HSE06 gives rubidium beryllium antimonide (RbBeSb) (space group P-6m2, no. 187) (on the lattice of KBeSb) a calculated E$_g$ of 1.40 eV.
HSE06 predicts that strontium calcium beryllium phosphide (SrCaBeP$_2$) (space group Cmc2$_1$, no. 36) has a calculated E$_g$ of 1.46 eV.
HSE06 predicts that titanium rhodium arsenide (TiRhAs) (space group F-43m, no. 216) (+2% uniaxial strain along [111]) has a calculated E$_g$ of 1.59 eV.
PBEsol gives intermetallic VPt (space group Cmmm, no. 65) a calculated E$_g$ of 0.00 eV.
HISS+SOC predicts that strontium scandium oxide (SrSc$_2$O$_4$) (space group C2/m, no. 12) has a calculated E$_g$ of 5.49 eV.
HSE06 predicts that intermetallic TaNb$_2$Mn (space group Immm, no. 71) has a calculated E$_g$ of 0.00 eV.
evGW@r2SCAN gives Zr$_3$SSe$_5$ (space group P3m1, no. 156) (at 1 GPa) a calculated E$_g$ of 1.06 eV.
HSE06 predicts that intermetallic MgZr$_2$Rh$_3$ (space group P4/mmm, no. 123) has a calculated E$_g$ of 0.00 eV.